Within LC-ωPBE-D3(BJ)/SMD//B3LYP-D4, aqueous-phase Si–N bond breaking by H3PO4 in silicon nitride modeled by the Si(NH2)3-NH2 cluster (4 further explicit waters, etchant at 1 mol/L, a second alternative to the lowest path found, associative path) (remark: this method missed its lab check; ωB97M-V's Si-N barriers are far below those from measured etch rates) is found to have a Gibbs energy of activation at 25 °C taken as the largest increase from the reactants or any preceding minimum of 56.7 kJ mol⁻¹. Within HSE06, a complex of a substitutional sulfur dopant and a substitutional arsenic dopant (S_Si–As_Si) in diamond cubic Si (in its lowest form at each charge) is found to have a formation energy change ΔE_form at the VBM for defect charge +1 and a -1.5% hydrostatic change in cell volume of 31 meV, a formation energy change ΔE_form at the VBM for defect charge +1 and a +1.5% hydrostatic change in cell volume of -34 meV, an E_f(ε) − E_f(0) for charge state q = +1 with E_F at the VBM, biaxial strain ε = -2% in the (001) plane, most favorable orientation of 117 meV, an E_f(ε) − E_f(0) for charge state q = +1 with E_F at the VBM, biaxial strain ε = +2% in the (001) plane, most favorable orientation of 85 meV, a formation energy at -1% strain under [110] uniaxial stress relative to the unstrained crystal, charge state +1, energetically most favourable orientation, Fermi level at the valence band maximum of 25 meV and a formation energy at +1% strain under [110] uniaxial stress relative to the unstrained crystal, charge state +1, energetically most favourable orientation, Fermi level at the valence band maximum of -38 meV. Within r2SCAN+rVV10, the reaction O-Pd(acac)* + N2H4 → O-Pd(NHNH2)* + Hacac (co-reactant's ligand exchange; following O-H* + Pd(acac)2 → O-Pd(acac)* + Hacac; the grafted Pd is bonded to one O and one OH of the surface) on SiO2(101) (α-cristobalite, 4.9 single silanols/nm²) (1.63 nm² cell) is found to have a final length of the Pd-N bond formed in the reaction of 1.87 angstrom. A bismuth-for-lead substitution (Bi_Pb) in galena (PbS) was studied in HSE06, where its shortest Bi–S bond length, q = +1 equals 2.82 angstrom and its off-centre displacement of the Bi atom at charge +1 equals 0.01 angstrom. the reaction Rh(hfac)(CO)2(g) + 5/2 H2(g) + 5 O2(g) → Rh(s) + 7 CO2(g) + 6 HF(g) (hfac: hexafluoroacetylacetonate) was studied in rev-vdW-DF2 (remark: this method missed its lab check, putting depositions too far uphill), where its ΔE_rxn (electronic) equals -24.46 eV, its Δ_rG at 200 °C, p_i = 1 bar for every gas equals -27.19 eV, its Δ_rG at 300 °C, p_i = 1 bar for every gas equals -27.83 eV and its Δ_rG at 400 °C, p_i = 1 bar for every gas equals -28.46 eV. Within rev-vdW-DF2, an ordered monolayer of the carboxylic acid C13H26O2 (R-COOH → RCOO* + ½ H2, R = dodecyl) on Ni(111) (clean surface) (5.5 molecules per nm², 2 per cell) (remark: not checked against measurements; uncertain by about 0.2 μB) is found to have a spin moment change Δm_s of the FM slab on coating of 0.2 μB per molecule. Within HSE06 (relaxed in HSE06), interstitial O in amorphous InGaZnO4 (at a site where it rests at charge 0 as a peroxide ion, with O bonded to Ga at 2.04 Å, Zn at 2.16 Å, In at 2.27 Å, and O bonded to Ga at 2.06 Å, Ga at 2.15 Å, In at 2.42 Å) (remark: a learned potential made the glass; not checked against measurements, and a related check on crystals missed; one site in one model; includes a lasting rearrangement of the glass; a lower form of another sort isn't counted) is found to have an E_c − ε(-1/-2) of 1.49 eV and an ε(-1/-2) − E_v of 1.15 eV. Within r2SCAN, a complex of a magnesium-for-aluminum substitution and a hafnium-for-aluminum substitution (Mg_Al–Hf_Al) in α-Al2O3 (R-3c) (charge 0) (remark: such values missed their lab check) is found to have an O 1s XPS binding energy shift from the pristine host (initial-state approximation, one atom 3.0 Å away from the defect center) of -0.58 eV, an O 1s XPS binding energy shift from the pristine host (initial-state approximation, one atom 3.1 Å away from the defect center) of 0.17 eV, an O 1s XPS binding energy shift from the pristine host (initial-state approximation, one atom 3.2 Å away from the defect center) of -0.64 eV, an O 1s XPS binding energy shift from the pristine host (initial-state approximation, one atom 3.3 Å away from the defect center) of 0.49 eV and an O 1s XPS binding energy shift from the pristine host (initial-state approximation, one atom 5.2 Å away from the defect center) of -0.21 eV. Within PBEsol (partly with r2SCAN force constants) + T-matrix and Boltzmann transport, a boron-for-hafnium substitution (B_Hf) in monoclinic HfO2 (charge +3, B relaxed off the site, like an interstitial beside a vacancy, no free-carrier scattering, 1e20 defects/cm³, averaged over directions) (remark: the same calculation in r2SCAN missed its lab check on dopants that give free carriers; the defect's scattering is probably a little low; the host's anharmonic force constants fit less well than usual) is found to have a decrease in the lattice contribution to the thermal conductivity at 300 K of 30 % and an extra thermal resistivity at T = 300 K of 32 m K/kW. Within HSE06 ΔSCF on r2SCAN geometries, a Ga atom (with a share of the trapped electrons; neighbours O at 1.88, 1.91, 2.03 and 2.16 Å; nearest metal Ga at 2.44 Å; 1.58 Å from the defect) at an O vacancy (charge 0; the missing O was bonded to 1 In and 2 Ga; nearest metals Ga at 1.6 Å, Ga at 1.8 Å, In at 2.5 Å, Ga at 3.0 Å and Zn at 3.2 Å) in amorphous In-Ga-Zn oxide (In:Ga:Zn = 1:3:2) (remark: not checked against measurements; a learned potential made the glass) is found to have a Ga 2p core-level binding energy shift relative to the Ga average in the defect-free film of -0.31 eV. Within PBEsol with a finer k-mesh on r2SCAN+rVV10 geometries, an MFM capacitor at V = 0 (film: Pca21 Hf0.5Zr0.5O2 (001), both electrodes: TiN (111) with Ti termination) (8 cation planes thick, ordered alloy, rock-salt TiN strained to fit the film, abrupt single-domain model, polarization counted from cubic fluorite, with Y in place of all the outermost cations and 1/2 O removed for each outermost cation at its top interface, polarized away from the top interface) (remark: the same calculation in HSE06 missed its lab check; the film became distorted at an interface) is found to have an electron barrier height for polarization directed away from the interface of 1.65 eV, a Schottky barrier for electrons Φ_Bn (P toward the contact) of 0.28 eV, a hole Schottky barrier height with polarization pointing away from the interface of 2.36 eV and a hole Schottky barrier height with polarization pointing toward the interface of 3.73 eV. a 3-atom aluminum nucleus on the clean RuAl(110) surface (lowest heaped or upright form) was studied in PBEsol, where its shortest Al-Al bond length in the cluster equals 2.57 angstrom, its shortest interatomic distance to Ru in the surface equals 2.35 angstrom, its cluster net charge from Bader analysis equals 2.02 e, its net Hirshfeld spin moment of the cluster equals 0.0 Bohr magnetons and its adhesion energy from a single-point free-cluster reference at the supported geometry (positive if bound) equals 7.87 eV. An As atom (bonded to 3 H, and to In of the surface) of intact adsorbed AsH3 on bare InP(110) (coverage 0.68 per nm²) was studied in HSE06 ΔSCF on r2SCAN+rVV10 geometries (remark: not checked against measurements), where its XPS chemical shift of As 3d5/2 vs. As bonded to 3 H in AsH3(g) equals -0.76 eV. Within r2SCAN, the substitutional Ti-S pair (both on Mo sites) in Mo (Im-3m) (108-site supercell, 2.75 Å apart, on lattice sites 3.15 Å apart, sharing 4 host neighbours) is found to have a nearest S–Mo separation of 2.53 angstrom and a displacement of S from the ideal lattice site of 0.40 angstrom. Pd on Zr's site in ZrSiO4 (I41/amd) was studied in HSE06 (remark: this charge state isn't settled), where its shortest Pd–O bond length, q = +2 equals 1.90 angstrom, its off-centre displacement of the Pd atom at charge +2 equals 0.46 angstrom, its shortest Pd–O bond length, q = 0 equals 1.93 angstrom, its off-centre displacement of the Pd atom at charge 0 equals 0.47 angstrom, its shortest Pd–O bond length, q = -1 equals 2.01 angstrom and its off-centre displacement of the Pd atom at charge -1 equals 0.39 angstrom. the (21-31) twin boundary in hcp Ru with Zr solute (one solute atom per 0.93 nm²) was studied in RPBE (remark: the same calculation in r2SCAN missed its lab check), where its energy change on moving the solute from a substitutional site in bulk Ru to the most stable segregation site equals -1.20 eV. An H atom (of a hydroxyl; nearest O at 0.970 and 2.23 Å; its O has Zn at 1.95 Å (which has 4 O), Zn at 2.03 Å (5 O), In at 2.40 Å (5 O)) at interstitial H (charge -1; as a hydroxyl; nearest metals Zn at 2.5 Å, Zn at 2.5 Å, In at 2.7 Å, Ga at 2.7 Å and Zn at 3.2 Å) in In-Ga-Zn oxide (amorphous, 2:1:3 metal atomic ratio) was studied in r2SCAN (remark: such values missed their lab check, which had only other elements; a learned potential made the glass; it may ionize in a larger cell; metals trap two of the electrons, and in HSE06 such forms are almost never as stable as charge +1), where its electric quadrupole coupling constant C_Q of the ²H nucleus equals 0.286 MHz and its η_Q equals 0.05. Interstitial oxygen diffusion in Ta5N6 (P63/mcm) (in the slowest direction, within the (001) plane) was studied in r2SCAN+rVV10 + harmonic transition-state theory on rescaled r2SCAN geometries and vibrations (remark: not checked against measurements; the real crystal is probably full of vacancies, unlike this ideal one; a lower path may have been missed; most of the impurity would be trapped at vacancies, so a measured diffusivity would be lower), where its log10 diffusivity (m²/s, T = 100 °C) equals -39.7, its log10 diffusivity (m²/s, T = 400 °C) equals -24.7, its log10 diffusivity (m²/s, T = 800 °C) equals -17.8, its effective activation energy of diffusivity, −k_B d(ln D)/d(1/T), at 400 °C equals 2.49 eV and its log10 of the diffusion pre-exponential factor D_0 (m²/s) at 400 °C equals -6.1. Within r2SCAN+rVV10//rev-vdW-DF2, the surface reaction Ta(N(CH3)2)4(NH2)* → Ta(N(CH3)2)3(NH2)* + N(CH3)2* on ε-TaN(10-11) with N termination (remark: the same calculation in rev-vdW-DF2 missed its lab check) is found to have an activation energy (E_a) relative to the adsorbed reactant state of 0.61 eV. Within r2SCAN, Ta migration by the interstitial mechanism in Mo2C (Pbcn) (axes a < c < b) is found to have a Bader charge on Ta in the most stable configuration of 1.41 e, a magnetic moment of Ta in the lowest-energy state of 0 Bohr magnetons, a relaxation volume in the lowest-energy state of 18.4 Å^3 and a shortest Ta-C distance in the lowest-energy state of 2.12 angstrom. A free-standing 0.87 nm diameter [2-1-10] nanowire of Ti (P63/mmc) (10 atoms per repeat) was studied in r2SCAN (remark: magnetic here, unlike the bulk, perhaps spuriously), where its average relaxation-induced bond strain with respect to the ideal as-cut geometry equals -2.6 % and its greatest width of the nanowire between atomic centres equals 7.8 angstrom. Within DD-RSH-CAM, interstitial molybdenum (Mo_i) in Al7BN8 (Cm) (an ordered alloy) (remark: a lower state may be missing; less sure for a partly filled d or f shell; an unsure finite-size correction; this method missed its lab check) is found to have an ε(+5/+3) − E_v of 1.56 eV and an E_c − ε(+5/+3) of 4.34 eV. B on C's site next to vanadium (V, which isn't a vacancy) on Si's site in 4H-SiC (P63mc) (4H polytype, charge -1, spin 1/2, on the quasi-cubic site of C and the quasi-cubic site of Si, about Cs symmetry, nucleus: Si with 3 C at 1.90 to 1.92 Å and 1 B at 1.92 Å, 3.21 Å from the atom with the most spin, mean of 2 alike) was studied in HSE06 (remark: a mean over unlike nuclei or directions; sensitive to the k-mesh; the isotropic part lacks core polarization), where its ²⁹Si isotropic hyperfine coupling constant equals -33.1 MHz and its ²⁹Si dipolar hyperfine coupling T (A∥ = a_iso + 2T) equals -1.63 MHz. O interstitial near the Si(111) interface with SiO2 (0.7 Å into the Si from interface 2, bonded to 2 Si at charge 0, bonded to 2 Si at charge -2) was studied in HISS (remark: one site in one model; its rebonding leaves an atom further out short of a bond; the defect moves or rebonds away from this site; its depth differs with its charge; the same calculation in HSE06 missed its lab check), where its disproportionation energy U_eff for 2 D^q → D^(q+1) + D^(q−1), q = -1 equals -2.03 eV.